DFT results

Crystal & Symmetry & Functional & Remark & E$_{f}$ [eV atom⁻¹] \\
\hline
AlZnNO & Pca2$_{1}$ & r2SCAN+D3(BJ) & - & -1.71 \\
IrLiCs$_{2}$Cl$_{6}$ & Fm$\bar{3}$m & SG4 & - & -1.32 \\
ordered Hf$_{0.5}$Ti$_{0.5}$SeTe & P3m1 & r2SCAN+D3(BJ) & - & -1.15 \\
barium hexafluorogermanate & Fm$\bar{3}$m & PET-MAD-S 1.6 (machine-learned potential) & - & -3.31 \\
LiTaTi$_{2}$ & P4/mmm & OFR2 & doubtful: it includes the strain energy of another functional's geometry & 0.25 \\
defect chalcopyrite zinc indium telluride & - & PET-OMAD-S (machine-learned potential) & - & -0.32 \\
ordered Sr$_{0.8}$Ca$_{0.2}$S & I4/mmm & SOGGA11 & - & -1.90 \\
AgNa$_{2}$F$_{3}$ & Immm & vdW-DF3-opt1 & - & -2.23 \\
PdRuLa$_{2}$ & Amm2 & PET-OMat-S (machine-learned potential) & - & -0.47 \\
Pb4Cd2Se3Te3 & Cm & r²SCAN & - & -0.54 \\
ordered Ta$_{0.25}$Nb$_{0.75}$P & Cm & HSE & - & -1.17 \\
ordered Mg$_{0.4}$Hg$_{0.2}$Zn$_{0.4}$S & R3m & GGA-PBEsol & - & -0.91 \\